Au₄Cu₃ (I4/mmm, no. 139) | WC (remark: doubtful: it includes the strain energy of another functional's geometry) | ΔEf: -0.02 eV per atom